When Hf3 Nb3 Si2 (space group R32) ((1+1) SL) is calculated with HSE06 hybrid DFT, the density of states within about 0.4 eV of the Fermi level is 0.871 states/eV per atom.
We ran WC on Ge1 Sb1 Ti6 (space group Amm2) ((1+1) SL) and found that its density of states within about 0.4 eV of the Fermi level is 1.004 states/eV per atom.